MS0 predicts that a (110)-oriented film of CdO (~11 Å thick, outermost Cd replaced by Hg) has a work function of 5.25 eV.
DFT (r2SCAN) gives MoMn2Ga(110) surface [P4/mmm, tetragonal] (thickness t = 8.4 Å) (remark: doubtful) a work function of 4.52 eV.
BEEF-vdW predicts that NbPtSi(010) surface [Pnma, orthorhombic] (thickness t = 3.8 Å) has a work function of 4.68 eV.
r2SCAN+D3(BJ)-ATM predicts that ordered Mg0.8Zn0.2In(001) surface [P-1, triclinic] (thickness t = 13.5 Å) has a work function of 3.90 eV.
vdW-DF-cx gives ScZr2In3(100) surface [Cmmm, orthorhombic] (thickness t = 8.8 Å) a work function of 3.95 eV.
DFT (PBEsol) gives Mg8Bi(001) surface [I4/mmm, tetragonal] (thickness t = 8.9 Å) a work function of 3.81 eV.
MS-PBEl predicts that Ni3Si4(001) surface [C2/m, monoclinic] (thickness t = 17.9 Å) has a work function of 4.37 eV.
r2SCAN+rVV10 gives the (100) surface of ScZn2Ga2 [I4/mmm] (3.9 Å film) a work function of 4.12 eV.